| formula | system | method | remark | result |
|---|---|---|---|---|
| α-cristobalite SiO<sub>2</sub>(101) slab bearing 4.9 single silanols (≡Si-OH) per square nanometer of surface | band of the umbrella of CH3 bonded to N (one mode per cell) at the reacting site after the step O-HfCl3* + MeNH2 → O-HfCl2(NHMe)* + HCl (earlier: HfCl4 binds at O-H and loses Cl as HCl), lateral cell size 1.6 nm² | r2SCAN+rVV10 | not checked against measurements; the product may have lower forms | IR band intensity per simulation cell (electric field along the surface normal) 0.0 km/mol |
| amorphous-phase HfO<sub>2</sub>, θ(F) = 6.7 nm⁻² | ligand transfer F* + CCl4 → Cl* + CFCl3, which hands Cl to a top Hf atom (originally bonded to 5 F and 1 O), lateral cell area of 1.19 nm² | HSE06-D3(BJ)//r2SCAN+rVV10 | r2SCAN+rVV10 missed its lab check on barriers; its electronic state is in doubt; one patch of a glass that a learned potential made; the barrier may be largely the molecule's release from another site; the saddle may be that of another motion; the surface is metastable, as it has a lower form | intrinsic barrier from the adsorbed state 1.62 eV; transition-state energy relative to the separated reactants 0.78 eV; reverse activation energy from the adsorbed products 1.59 eV; overall activation barrier including product desorption (maximum energy increase from any state to a subsequent one) 1.62 eV |